DFT results

1. Si(100)-(2×1), with one NH2 and one H on each dimer, and every NH2 on the same side of the row, gain peak (mostly the antisymmetric deformation of CH3 bonded to Si) in the infrared difference spectrum (after less before, reacting groups only, field normal to the surface, 20 cm-1 line width) of the step N-H* + SiMe3(NMe2) → N-SiMe3* + HNMe2, 1.2 nm² cell: r2SCAN+rVV10 (remark: not checked against measurements; this method's intensities are noisy on Si and Ge, and weak ones by twofold or more; the product may have lower forms) IR intensity increase ΔI per cell, as one line of the same peak height 9.4 km/mol